orthorhombic AsBa₂PRu₂ (space group Imma, orthorhombic); BEEF-vdW (remark: doubtful: it includes the strain energy of another functional's geometry); E_mix (ref. BaRuP and BaRuAs, both P4/nmm): 2.805 meV atom⁻¹